subsurface interstitial F under the Si/Ti-terminated Ti5Si3(0001) surface, 2.1 F atoms/nm², most stable site 2.15 to 4.3 Å deep
functional: BEEF-vdW on rescaled rev-vdW-DF2 geometries
remark: the same calculation in rev-vdW-DF2 missed its lab check on pure metals
solution energy E_sol of F relative to HF(g) − ½ H2(g) (E_sol < 0 exothermic): -1.27 eV